Simulation summary

| formula | space group | system | theory | remark | result | observed |
|---|---|---|---|---|---|---|
| ordered GaSe0.75S0.25 | Pmc2_1 | - | HLE16 | - | calculated widest band gap in the vicinity of the Fermi level 1.827 eV; calculated HOMO-LUMO gap 1.827 eV | - |
| Al2YInN4 | P3m1 | point defect Y_In^{×}, under +3% of biaxial strain in the (0001) plane (on the ordered crystal's own axes), 32-atom cell | evGW@r²SCAN | - | calculated widest band gap in the vicinity of the Fermi level 2.758 eV; calculated HOMO-LUMO gap 2.758 eV | - |
| B8N3P4As | Pmm2 | Ge substituting for B (site 1 of 6), 1 in 32 | CAM-B3LYP | - | calculated widest band gap in the vicinity of the Fermi level 3.488 eV; calculated HOMO-LUMO gap 3.488 eV; total spin moment ms of the cell 1 μB; maximum spin magnetic moment on a single atom 0.194 μB | - |
| Au2Cs3I | P4/mmm | point defect V_I^{×}, 24-atom cell | hybrid DFT (HSE06) | - | calculated widest band gap in the vicinity of the Fermi level 1.917 eV; calculated HOMO-LUMO gap 0.000 eV | - |
| Zr2BiNaO6 | C2/m | point defect Na_i^{×}, 30-atom cell | HISS | - | calculated widest band gap in the vicinity of the Fermi level 2.395 eV; calculated HOMO-LUMO gap 1.813 eV; total spin moment ms of the cell 1 μB; maximum spin magnetic moment on a single atom 0.161 μB | - |
| Y2Sc3In3N8 | Cmm2 | neutral N vacancy (next to 1 In, 3 Sc and 2 Y), 32-atom cell | GAM | - | calculated widest band gap in the vicinity of the Fermi level 0.914 eV; calculated HOMO-LUMO gap 0.000 eV | - |
| wurtzite MgSe | - | point defect P_Se, 1 in 24 | DSH | doubtful | calculated widest band gap in the vicinity of the Fermi level 2.359 eV | undoped MgSe (zinc blende, F-43m): band gap 4.05 eV (300 K) |
| Al5GaAs3Sb3 | Pm | point defect Ti_Al (site 2 of 5), 1 in 20 | DD-r²SCANH | - | calculated widest band gap in the vicinity of the Fermi level 1.342 eV; calculated HOMO-LUMO gap 1.342 eV; total spin moment ms of the cell 1 μB; maximum spin magnetic moment on a single atom 0.892 μB | - |